First-principles data

Formula, Space group, Case, Functional, Remark, Surface energy per unit area [J/m2], experiment
Lu2Ta3ReRu8OsSn5, I-4m2, (101) face, r²SCAN, -, 2.23, -
BaAu2O2, I41/amd, (001) face, r²SCAN, -, 0.68, -
Co3Ga4, P4/mmm, (210) face, r²SCAN, -, 1.68, -
Fe4Co3Ni, Im-3m, (211) face, GGA-PBEsol, -, 2.75, -
Li5SbTe, I41md, (110) surface, r2SCAN+rVV10, -, 0.54, -
ScOBr (scandium oxybromide), R-3m, (0001) face, r2SCAN+rVV10, -, 0.13, -
Li4Be3O5, Imm2, (010) face, r²SCAN, -, 1.12, -
SrBeI4, I41/a, (001) face, r²SCAN, -, 0.12, -
K3BI6, C2/m, (001) surface, r²SCAN, -, 0.02, -
ThTe2I2, C2/m, (11-2) surface, r2SCAN+rVV10, -, 0.23, -
α-manganese telluride, -, (20-23) face, r2SCAN+rVV10, -, 0.57, -
Cd3SeS2, Cc, (13-3) surface, r2SCAN+rVV10, -, 0.54, -
Zr8CoNi5Pd3Pb8, R3m, (0001) surface, GGA-PBEsol, -, 1.63, -
CaZn3Fe8O16, C2, (100) face, r2SCAN+U, -, 0.94, -
Mn4Al2B4O12Te, I-42m, (110) face, r2SCAN+U, -, 0.80, -
CuScS2, P3m1, (01-12) face, r²SCAN, -, 0.55, -
B2S, P-3m1, (0001) surface, r²SCAN, -, 0.39, -
Zr3SiO8, I-42m, (112) face, r²SCAN, -, 1.54, -
CdZnTe2, I-42d, (103) face, r2SCAN+rVV10, -, 0.54, -
MnCoRhSi, F-43m, (111) face, r²SCAN, -, 2.43, -
PbHfF6, Cmme, (111) surface, r²SCAN, -, 0.41, -
CrFeB2, Pmc21, (021) face, GGA-PBEsol, -, 3.32, -
NaCrTe2, P63mc, (10-12) face, r²SCAN, may be polar, 0.46, -
MnCuP, P-62m, (30-32) face, r²SCAN, -, 0.94, -
TaNbO4, I41md, (110) face, r²SCAN, -, 1.07, -
B2O3 (boron oxide), Cc, (130) face, r²SCAN, -, 0.89, B2O3 (phase not stated): mean surface energy = 0.096 J/m² (solid)
NbV5In2, P-4m2, (001) face, r²SCAN, -, 1.83, -
NO2 (nitrogen dioxide), Pnma, (111) face, r2SCAN+rVV10, -, 0.21, -
MoFe3Al6Si2, P4/nmm, (001) face, r²SCAN, -, 1.69, -
NiAs-type chromium(II) selenide, -, (21-30) face, r2SCAN+rVV10, -, 0.79, -
LiBiPo2, R-3m, (21-34) face, r2SCAN+rVV10, -, 0.44, -
NaAlPo2, I-42d, (102) face, r²SCAN, -, 0.28, -